DFT results

DFT-HSE06 gives Mo1 Nb1 W1 (1 1 0) [I4mm] (film thickness 11.2 Å) a theoretical band-gap energy of 0.0 eV.
DFT-HSE06 predicts that Mg1 Ni4 P2 (10-11) [R-3m] (film thickness 9.7 Å) has a theoretical band-gap energy of 0.0 eV.